Simulation summary

amorphous Al2O3 with 7.2 OH per nm², reaction [C2H5O]* + HfCl4 → Cl* + [C2H5O]HfCl3 at a full inhibitor layer of ethanol (bound by EtOH + OH* → C2H5O* + H2O; 5.4 per nm²), 1.11 nm² cell, gas at 10 Pa by transition-state theory on r2SCAN+rVV10 (remark: not checked against measurements; from a constrained structure, not a true saddle; one patch of a glass that a learned potential made; the slab has a lower form; with estimated vibrations) => activation energy of the reaction from the adsorbed state, from the local Arrhenius slope at 250 °C 0.51 eV, log10 of the first-order pre-exponential factor for reaction of the adsorbed species in s⁻¹ at 250 °C 13.1, log10 of the rate constant from the adsorbed state in s⁻¹ at 250 °C 8.2, log10 of the fraction of impinging molecules that react at 250 °C -0.4
amorphous In2O3, O atom (neighbours In at 2.10 Å (which has 6 O), In at 2.19 Å (6 O), In at 2.19 Å (6 O)), defect-free, quenched sample 4, 1 eV broadening, energy scale calibrated to ZnO's measured peak by r2SCAN with a full core hole (remark: such values missed their lab check; a learned potential made the glass) => O K-edge absorption onset at a cross section of 0.25 Mb 531.06 eV, normalized first moment of the O K-edge XAS spectrum over 528–548 eV 538.32 eV, O K-edge NEXAFS peak position (1st of 5) 532.9 eV, energy position of oxygen K-edge XANES peak 2 of 5 535.1 eV, O K-edge absorption peak energy (3rd of 5 peaks) 538.8 eV, E_peak (O K-edge XAS, peak 4 of 5) 543.9 eV
aqueous half-reaction [Cu(H2NSO3)(H2O)5]⁺ + e⁻ ⇌ [Cu(H2NSO3)(H2O)3] + 2 H2O, ligand, in any protonation state: sulfamate by r2SCAN-D4/SMD//B3LYP-D4 with no outer waters and a literature proton hydration energy (remark: the same calculation in ωB97M-V/SMD missed its lab check; the method's mean absolute error on like measurements is 0.26 V) => standard reduction potential vs. SHE 0.31 V
Sr4Ti3O10 in the Ruddlesden-Popper structure, (001) film at 0% biaxial strain, space group Cmce, the ideal Ruddlesden-Popper cell's axes a ≤ b by DFT-PBEsol (remark: the same calculation in PBEsol on the r2SCAN+rVV10 structure missed its lab check) => ion-clamped dielectric constant in the a direction 5.74, bb component of the electronic dielectric tensor 5.74, optical permittivity ε∞ along c 5.51
the gas-phase dissociative electron attachment e⁻ + Fe(acac)2 → Fe(acac) + acac⁻, acac: acetylacetonato by PBE0-D3(BJ)//ωB97X-D3(BJ) (remark: not checked against measurements; a ground state's spin is unsure) => reaction threshold energy from thermochemistry at 0 K 2.11 eV
m-HfO2, oxygen monovacancy, oxygen site having 4 hafnium neighbours, mean distance 2.20 Å, excess of spin-up over spin-down worth 1 μB at charge -1 and 2 μB at charge -2 by HISS (remark: the spin is unsure; from an extrapolated curve; such barriers missed their lab check, and real ones can be far lower) => electron capture barrier from Marcus theory (initial charge state -1) 0.12 eV
the reaction AlBr2Cl* → AlBrCl* + Br* on Al-terminated Al3Ti(110) by optB88-vdW//rev-vdW-DF2 (remark: the same calculation in rev-vdW-DF2 missed its lab check) => reaction barrier measured from the adsorbed reactant 0.14 eV, ETS − E(gas-phase reactant) -2.00 eV
gaseous CoCl, name: cobalt monochloride by PBE0-D3(BJ)//ωB97X-D3(BJ) (remark: not checked against measurements) => adiabatic ionisation potential (AIP) 8.59 eV, vertical electron affinity EA_v 1.40 eV, AEA 1.46 eV, VDE (anion) 1.70 eV
gas-phase reaction AlH2Cl → AlH2 + Cl by r2SCAN+rVV10//PBE0-D3(BJ) (remark: not checked against measurements) => reaction enthalpy ΔrH at T = 298 K 494.7 kJ/mol
Sc3MgRu2 (P4/mmm), (100) top surface, current in that plane and perpendicular to [010], single crystal with fully diffuse surfaces by r2SCAN + a Boltzmann size-effect model (remark: not checked against measurements; its bulk resistivity comes from a calculation that missed its lab check) => 295 K resistivity of a 5 nm-thick film 14.4 μΩ cm, 295 K resistivity of a 10 nm-thick film 12.5 μΩ cm, 295 K resistivity of a 20 nm-thick film 11.5 μΩ cm
polar orthorhombic (Pca21) ZrO2 with Y on 6.25% of the cation sites and Ta on 6.25% of the cation sites, (001) film at 0% biaxial strain, one quasi-random Zr28Y2Ta2O64 cell, single domain, axis 1 the long one and 3 along the polarization as counted from fluorite by DFT (r2SCAN) (remark: not checked against measurements) => substrate-clamped piezoelectric constant d33,f in the out-of-plane direction -4.12 pm/V
product complex of the gas-phase reaction Ru(C2H5)Cp(CO)2 + Si(NH2)4 → Ru(NH2)Cp(CO)2 + Si(NH2)3(CH2CH3), singlet; second reactant: a molecular model of an amino group; surface modeled: silicon nitride by ωB97X-D3(BJ) => length of the Ru–C bond that is cleaved in the reaction 4.48 Å, Ru–C Mayer BO (bond cleaved in the reaction) 0.00, length of the Si–N bond that is cleaved in the reaction 4.19 Å, Si–N Mayer BO (bond cleaved in the reaction) 0.00, Ru–N separation for the bond created by the reaction 2.09 Å, bond order (Mayer) of the Ru–N bond formed on going from reactants to products 0.80